Within rev-vdW-DF2, mono(dimethylamino)silane on bare ZrN(100) (molecular adsorbate, areal density 0.73 nm⁻²) is found to have a shortest bond from adsorbate Si to surface N of 1.76 Å.